Ba4GeTeIBr [Imma], Imma order with 50% unlike pairs
functional: vdW-DF2
relative energy E_rel (reference: P2/m ordering): 0.165 meV/atom

Co3 Ni2 Ru1 Si4 [Pmm2, #25]
functional: GFN1-xTB (tight binding)
relative energy E_rel (reference: P2/m ordering): -52.61 meV/atom

Ga2 S1 Se1 [R3m, #160], 33% unlike-species pairs, R3m ordering
functional: HSE06+D3
relative energy E_rel (reference: P2/m ordering): 6.350 meV/atom

Cd2HfZrN4 [Imma], Imma order with 46% unlike pairs
functional: DFT-LDA
remark: doubtful: it includes the strain energy of another functional's geometry
relative energy E_rel (reference: P2/m ordering): 4.867 meV/atom